Computed values

Calculations on a Ta-for-Hf substitution neighboring a missing Zr atom in ordered Hf0.5Zr0.5O2 (#7) (atomically ordered alloy, global-minimum geometry for each charge state q) with hybrid DFT (HSE06) (remark: an unsure charge correction; its two charges lie on unlike sites or axes; not checked against measurements) yield a pressure coefficient of the transition level's height above the valence band (-3/-4) of 17 meV/GPa and a pressure coefficient of the transition level's depth below the conduction band (-3/-4) of -6 meV/GPa.
With hybrid DFT (HSE06), we obtain for a N-for-O substitution neighboring a N-for-O substitution in rhombohedral perovskite lanthanum aluminate (energetically preferred configuration in each charge state) (remark: rough, as the host's stress is far from linear; depends on the cell's size; not checked against measurements) a pressure coefficient of the transition level's height above the valence band (+4/+3) of -31 meV/GPa and a pressure coefficient of the transition level's depth below the conduction band (+4/+3) of 22 meV/GPa.
With DD-r2SCAN, we obtain for a Hf-for-Si substitution neighboring a native O interstitial in α-quartz silica (energetically preferred configuration in each charge state) (remark: depends on the cell's size; not checked against measurements) a pressure coefficient of the transition level's height above the valence band (-1/-2) of 90 meV/GPa and a pressure coefficient of the transition level's depth below the conduction band (-1/-2) of 39 meV/GPa.